Simulation summary

Sc2S3 (R-3m) | evGW0 | theoretical band gap 3.36 eV; vs experiment: Sc2S3 (Fddd): band gap = 2.78 eV
BiAsO3 (P21/c, #14) | r2SCAN+rVV10 | theoretical band gap 2.96 eV
yttrium oxyselenide (I4/mmm, #139) | HSE06 hybrid DFT | theoretical band gap 3.00 eV
K2GeTeS2 (C2/m) | HSE06 hybrid DFT | theoretical band gap 2.17 eV
molybdenum ditelluride (P21/m, #11) | HSE06 hybrid DFT | theoretical band gap 0.00 eV; vs experiment: MoTe2 (1T', P21/m): optical gap = 0.06 eV (monolayer, mechanically exfoliated, approximate, FTIR absorption)
W5Re2C7 (Amm2, #38) | r2SCAN meta-GGA | theoretical band gap 0.00 eV
Sr7Al4O12Te (P4/mmm, #123) | r2SCAN meta-GGA | theoretical band gap 0.89 eV
Sr2BN2Cl (Pnma, #62) | HSE06 hybrid DFT | theoretical band gap 3.89 eV
half-Heusler YPdSb | HSE06 hybrid DFT | theoretical band gap 0.44 eV
Sn3O4F4 (C2/c, #15) | DD-RSH-CAM with spin-orbit coupling | theoretical band gap 6.20 eV
thallium magnesium fluoride (Fd-3m, #227) | HSE06 hybrid DFT | theoretical band gap 1.68 eV
zinc metasilicate (Pnma, #62) | HSE06 with spin-orbit coupling | theoretical band gap 5.16 eV